DFT results

| Formula | Symmetry | Case | Method | Remark | Result |
|---|---|---|---|---|---|
| GaP | F-43m | interstitial Li at the Ga core of the Lomer edge dislocation, Burgers vector 1/2⟨110⟩, line along ⟨110⟩, glide plane (001), core structure: 5/7 ring, one defect per 15.4 Å of line | r²SCAN | the crystal between the cell's cores is strongly sheared | shortest bond length of Li at the dislocation core in the +1 charge state 2.62 Å; Löwdin charge on Li at the dislocation core in charge state +1 0.76 e; separation between the most favourable binding site and the centre of the dislocation core in charge state +1 0.7 Å; ΔV/V (Voronoi) of its most favorable site in the clean core (q = +1) 10.1 % |
| hexagonal gallium nitride (GaN) | P6_3mc, #186 | Li substituting for Ga at an a-type threading edge dislocation (TED), Burgers vector 1/3⟨11-20⟩, line along [0001], glide plane (1-100), core structure: 8 ring, one defect per 10.4 Å of line | r²SCAN | - | shortest bond length of Li at the dislocation core in the -2 charge state 2.08 Å; Löwdin charge on Li at the dislocation core in charge state -2 0.78 e; separation between the most favourable binding site and the centre of the dislocation core in charge state -2 2.5 Å; ΔV/V (Voronoi) of its most favorable site in the clean core (q = -2) 15.6 % |